First-principles data

r²SCAN gives BiU3N4 (P4/mmm) a calculated energy band gap of 0.0 eV.